Within r2SCAN, Zr₆C₂N [P3̄1m] is found to have a magnetization of 0.11 T and a spin polarization P at the Fermi energy of 36 %.
MgCrIn₅ [P4/mmm] was studied in r2SCAN, where its magnetization equals 0.27 T and its spin polarization P at the Fermi energy equals -1 %.